Computed values

ZnGa4ON4 (R3m) was studied in DFT-r2SCAN, where its ε∞ (r2SCAN) equals 5.30.
Within DFT-r2SCAN, La2YTa3O12 (C2/c) is found to have a clamped-ion dielectric permittivity ε(∞) of 4.30, a lowest optical phonon frequency at Γ of 47 cm^-1, a highest optical phonon frequency for q → 0 including the nonanalytic term of 825 cm^-1, a lowest polar phonon frequency of 51 cm^-1 and a static birefringence of 3.10.
Within DFT-r2SCAN, MgO2 (Pa-3) (temperature: 300) is found to have a max. principal κL (300 K, BTE, r2SCAN) of 39.49 W m⁻¹ K⁻¹, an isotope-pure κph at T = 300 K, averaged over directions (BTE, r2SCAN) of 42.05 W m⁻¹ K⁻¹, a proportion of heat-carrying phonon scattering due to four-phonon interactions in an r2SCAN BTE calculation at 300 K of 7.0 %, a phonon mean free path at 50% cumulative lattice thermal conductivity at 300 K (BTE, r2SCAN) of 34.7 nm, a lattice thermal conductivity along the a axis at 300 K from the Boltzmann transport equation with r2SCAN of 39.49 W m⁻¹ K⁻¹ and a κph(300 K) parallel to b from the Peierls–Boltzmann equation at the r²SCAN level of 39.49 W m⁻¹ K⁻¹.
Within DFT-HSE06, SnGe4Se5 (R3m) is found to have a theoretical minimum direct band gap of 0.56 eV.